Within DFT-HSE06, hexagonal Bi$_{2}$GaLa [P6/mmm] is found to have a computed band gap of 0.00 eV.
Within r2SCAN+rVV10, monoclinic TlAu$_{2}$Ba$_{6}$I$_{3}$ [C2/m] is found to have a computed band gap of 0.00 eV.
rhombohedral Co$_{4}$MnVSi$_{2}$ [R$\bar{3}$m] was studied in DFT-HSE06, where its computed band gap equals 0.00 eV.
Within DFT-HSE06, monoclinic VU$_{2}$Tl$_{3}$S$_{6}$ [C2/m] is found to have a computed band gap of 0.47 eV.
Within r2SCAN+rVV10, FrK2Ag3Bi2 [R-3m] is found to have a computed band gap of 1.14 eV.
Within DFT-HSE06, monoclinic Bi$_{2}$Ba$_{2}$S$_{5}$ [C2/m] is found to have a computed band gap of 1.97 eV.
Within DFT-r2SCAN, orthorhombic InHf$_{3}$P [Cmcm] is found to have a computed band gap of 0.00 eV.
Within DFT-HSE06, monoclinic YSmNBr$_{3}$ [C2/m] (remark: 4f levels left out) is found to have a computed band gap of 2.78 eV.
monoclinic MnNaRbBr$_{4}$ [P2$_{1}$/m] was studied in DFT-HSE06, where its computed band gap equals 4.62 eV.
rhombohedral HgAg$_{2}$Cs$_{2}$Cl$_{6}$ [R$\bar{3}$m] was studied in DFT-HSE06, where its computed band gap equals 2.20 eV.
Within DFT-r2SCAN, Cs2UB2O7 [C2/c] is found to have a computed band gap of 2.48 eV.
triclinic CuSbS$_{2}$ (copper antimony disulfide) [P$\bar{1}$] was studied in DFT-HSE06, where its computed band gap equals 1.20 eV. In the lab, CuSbS2 (Pnma) shows a band gap of 1.5 eV.
tetragonal In$_{12}$PdLa$_{3}$ [P4/mmm] was studied in DFT-r2SCAN, where its computed band gap equals 0.00 eV.
FrAuS [Cmcm] was studied in r2SCAN+rVV10, where its computed band gap equals 2.01 eV.
Cu2HgSnTe2Se2 [Fmm2] was studied in DFT-HSE06, where its computed band gap equals 0.18 eV.
Within DFT-r2SCAN, orthorhombic Ga$_{9}$Ag$_{2}$Ca$_{3}$ [Immm] is found to have a computed band gap of 0.00 eV.
monoclinic SnPuTl$_{2}$Se$_{4}$ [P2/m] was studied in DFT-HSE06, where its computed band gap equals 0.00 eV.
Within DFT-HSE06, rhombohedral Al$_{3}$SnB$_{4}$O$_{12}$ [R32] is found to have a computed band gap of 1.06 eV.
Within DFT-HSE06, orthorhombic NiMn$_{5}$O$_{10}$B$_{2}$ [Pmc2$_{1}$] is found to have a computed band gap of 1.50 eV.
Within r2SCAN+rVV10, orthorhombic AgCeKTe$_{4}$ [Pmmn] is found to have a computed band gap of 0.00 eV.
Within DFT-HSE06, Sr2NiRhO6 [Fm-3m] is found to have a computed band gap of 1.14 eV.
Dion–Jacobson Ta$_{2}$NdCsO$_{7}$ [P4/mmm] was studied in DFT-HSE06 (remark: 4f levels left out), where its computed band gap equals 3.65 eV. In experiments on Ta2NdCsO7 (phase not stated), the band gap is 4.4 eV (powder).
Within r2SCAN+rVV10, Ba2Se3 [Cmc21] is found to have a computed band gap of 1.64 eV.
CsRb2MoCl8 [P2/m] was studied in r2SCAN+U+rVV10, where its computed band gap equals 0.00 eV.